First-principles data

Compound & Space group & Functional & Theoretical E$_{gap}$ [eV] \\
\hline
Hf$_2$Br$_6$Cl & C2/m, #12 & HSE & 1.13 \\